1. Ti4InAlC2 (P-6m2): PET-MAD-S 1.6 (machine-learned potential) E_f -0.82 eV per atom
2. La2Cu2GeSn (P-6m2): DFT (r2SCAN) E_f -0.69 eV per atom